First-principles data

When CaAg4O3 (calcium silver oxide) (P1, No. 1) is calculated with DFT (r2SCAN) (remark: the magnetic order is undecided), the maximum local moment m_max is 0.17 Bohr magnetons, the net magnetization is 0.01 T, the absolute DOS spin polarization at EF is 44 % and the min(E_non-FM) − EFM is 4 meV per magnetic atom.
We ran DFT (r2SCAN) on MgHfVN3 (P21/m) and found that its maximum local moment m_max is 1.20 Bohr magnetons, its net magnetization is 0.00 T, its absolute DOS spin polarization at EF is 0.00 % and its min(E_non-FM) − EFM is -96 meV per magnetic atom.
We ran DFT (r2SCAN) on Ti3MnFe4Co4AlSi3 (R3m) and found that its maximum local moment m_max is 3.16 Bohr magnetons, its net magnetization is 0.38 T and its absolute DOS spin polarization at EF is 98 %.
When FeRuSi (P-62m) is calculated with DFT (r2SCAN), the maximum local moment m_max is 3.02 Bohr magnetons, the net magnetization is 1.05 T, the absolute DOS spin polarization at EF is 24 % and the min(E_non-FM) − EFM is 97 meV per magnetic atom.
We ran revTPSS on MoMn2B4 (Immm) and found that its maximum local moment m_max is 1.70 Bohr magnetons, its net magnetization is 0.70 T, its absolute DOS spin polarization at EF is 42 % and its min(E_non-FM) − EFM is 22 meV per magnetic atom.
We ran DFT (r2SCAN) on intermetallic Mg3CrRu2 (I-4m2, No. 119) and found that its maximum local moment m_max is 2.07 Bohr magnetons, its net magnetization is 0.00 T, its absolute DOS spin polarization at EF is 0.00 % and its min(E_non-FM) − EFM is -36 meV per magnetic atom.
We ran DFT (r2SCAN) on intermetallic VMn (Pm-3m, No. 221) and found that its maximum local moment m_max is 2.62 Bohr magnetons, its net magnetization is 0.10 T and its absolute DOS spin polarization at EF is 6 %.
We ran r²SCAN+U on V3MoO6 (Ia-3) (remark: the magnetic order is undecided) and found that its maximum local moment m_max is 1.72 Bohr magnetons, its net magnetization is 0.16 T and its min(E_non-FM) − EFM is -15 meV per magnetic atom.
When Sc3FeRu4 (P4/mmm) is calculated with DFT (r2SCAN), the maximum local moment m_max is 3.25 Bohr magnetons, the net magnetization is 0.00 T, the absolute DOS spin polarization at EF is 0.00 % and the min(E_non-FM) − EFM is -58 meV per magnetic atom.
We ran DFT (r2SCAN) on intermetallic TiV5Ga2 (P-4m2, No. 115) (remark: the magnetic order is undecided) and found that its maximum local moment m_max is 1.41 Bohr magnetons, its net magnetization is 0.15 T, its absolute DOS spin polarization at EF is 13 % and its min(E_non-FM) − EFM is -35 meV per magnetic atom.
When BaVSe4 (barium vanadium selenide) (P31c, No. 159) is calculated with DFT (r2SCAN) (remark: the magnetic order is undecided), the maximum local moment m_max is 1.29 Bohr magnetons and the net magnetization is 0.02 T.
When Ni2IrO5 (nickel iridium oxide) (C2/c, No. 15) is calculated with r²SCAN+U, the maximum local moment m_max is 1.52 Bohr magnetons, the net magnetization is 0.29 T, the absolute DOS spin polarization at EF is 7 % and the min(E_non-FM) − EFM is 18 meV per magnetic atom.
We ran DFT (r2SCAN) on Na2Be2Ni7ScAl12O36 (P3, No. 143) (remark: the magnetic order is undecided) and found that its maximum local moment m_max is 1.96 Bohr magnetons, its net magnetization is 0.06 T and its min(E_non-FM) − EFM is 0.0 meV per magnetic atom.
When Cu2ZrRuO6 (Ibca) is calculated with r²SCAN+U, the maximum local moment m_max is 1.13 Bohr magnetons, the net magnetization is 0.00 T and the min(E_non-FM) − EFM is -61 meV per magnetic atom.
When Ba3CS (C2/m, No. 12) is calculated with DFT (r2SCAN) (remark: the magnetic order is undecided), the maximum local moment m_max is 0.11 Bohr magnetons, the net magnetization is 0.01 T and the absolute DOS spin polarization at EF is 44 %.
When MnZrGeN3 (P63mc) is calculated with DFT (r2SCAN), the maximum local moment m_max is 3.56 Bohr magnetons, the net magnetization is 0.00 T, the absolute DOS spin polarization at EF is 0.00 % and the min(E_non-FM) − EFM is -67 meV per magnetic atom.
When SrCrCoPdP3 (Pbcm, No. 57) is calculated with DFT (r2SCAN) (remark: the magnetic order is undecided), the maximum local moment m_max is 2.24 Bohr magnetons, the net magnetization is 0.27 T, the absolute DOS spin polarization at EF is 16 % and the min(E_non-FM) − EFM is 1 meV per magnetic atom.
We ran DFT (r2SCAN) on intermetallic Co4Rh4IrBe3 (P4/mmm, No. 123) and found that its maximum local moment m_max is 2.22 Bohr magnetons, its net magnetization is 0.00 T, its absolute DOS spin polarization at EF is 0.00 % and its min(E_non-FM) − EFM is -6.8 meV per magnetic atom.
When SrFe4Si2P2 (P4/mmm, No. 123) is calculated with DFT (r2SCAN), the maximum local moment m_max is 2.61 Bohr magnetons, the net magnetization is 0.00 T, the absolute DOS spin polarization at EF is 0.00 % and the min(E_non-FM) − EFM is -132 meV per magnetic atom.
We ran r²SCAN+rVV10 on LaNbF7 (lanthanum niobium fluoride) (Pmmm, No. 47) (remark: the magnetic order is undecided) and found that its maximum local moment m_max is 0.49 Bohr magnetons, its net magnetization is 0.08 T, its absolute DOS spin polarization at EF is 100 % and its min(E_non-FM) − EFM is 0.0 meV per magnetic atom.
We ran DFT (r2SCAN) on intermetallic Ni5Pt7 (P4/mmm, No. 123) and found that its maximum local moment m_max is 1.01 Bohr magnetons, its net magnetization is 0.52 T, its absolute DOS spin polarization at EF is 51 % and its min(E_non-FM) − EFM is 20 meV per magnetic atom.
When Cr5Nb2W2O18 (chromium niobium tungsten oxide) (P42nm, No. 102) is calculated with r²SCAN+U, the maximum local moment m_max is 2.43 Bohr magnetons, the net magnetization is 0.00 T and the min(E_non-FM) − EFM is -5 meV per magnetic atom.
When Cu2O(SeO4) (C2/c, No. 15) is calculated with DFT (r2SCAN), the maximum local moment m_max is 0.63 Bohr magnetons, the net magnetization is 0.00 T and the min(E_non-FM) − EFM is -15 meV per magnetic atom.
When Ba2Nb2O5 (barium niobium oxide) (Cmmm, No. 65) is calculated with DFT (r2SCAN), the maximum local moment m_max is 0.58 Bohr magnetons, the net magnetization is 0.00 T, the absolute DOS spin polarization at EF is 0.00 % and the min(E_non-FM) − EFM is -25 meV per magnetic atom.
When Li7CdMn6Se7Br7 (P3, No. 143) is calculated with r²SCAN+U+rVV10, the maximum local moment m_max is 4.38 Bohr magnetons, the net magnetization is 0.00 T and the min(E_non-FM) − EFM is -44 meV per magnetic atom.
When VSbO4Se (P2, No. 3) is calculated with r²SCAN+U+rVV10 (remark: the magnetic order is undecided), the maximum local moment m_max is 1.52 Bohr magnetons, the net magnetization is 0.14 T and the min(E_non-FM) − EFM is -7 meV per magnetic atom.
We ran DFT (r2SCAN) on Ti3Fe3N (titanium iron nitride) (Fd-3m, No. 227) and found that its maximum local moment m_max is 2.44 Bohr magnetons, its net magnetization is 0.59 T, its absolute DOS spin polarization at EF is 14 % and its min(E_non-FM) − EFM is 114 meV per magnetic atom.
We ran DFT (r2SCAN) on GdZn3O4 (P-3m1) and found that its maximum local moment m_max is 6.84 Bohr magnetons, its net magnetization is 0.00 T, its absolute DOS spin polarization at EF is 0.00 % and its min(E_non-FM) − EFM is -6 meV per magnetic atom.
We ran DFT (r2SCAN) on intermetallic TaFe2Rh (P4/mmm, No. 123) (remark: the magnetic order is undecided) and found that its maximum local moment m_max is 2.98 Bohr magnetons, its net magnetization is 1.11 T, its absolute DOS spin polarization at EF is 28 % and its min(E_non-FM) − EFM is 0.0 meV per magnetic atom.
When MgZn2FeSn2O8 (P2221, No. 17) is calculated with r²SCAN+U, the maximum local moment m_max is 3.45 Bohr magnetons, the net magnetization is 0.00 T and the min(E_non-FM) − EFM is -1 meV per magnetic atom.
We ran r²SCAN+rVV10 on PtWCl6 (P-1) (remark: the magnetic order is undecided) and found that its maximum local moment m_max is 0.55 Bohr magnetons, its net magnetization is 0.01 T, its absolute DOS spin polarization at EF is 15 % and its min(E_non-FM) − EFM is 0.0 meV per magnetic atom.
When Ti2NiB2 (titanium nickel boride) (Cmmm, No. 65) is calculated with DFT (r2SCAN) (remark: the magnetic order is undecided), the maximum local moment m_max is 0.22 Bohr magnetons, the net magnetization is 0.00 T, the absolute DOS spin polarization at EF is 0.00 % and the min(E_non-FM) − EFM is -2 meV per magnetic atom.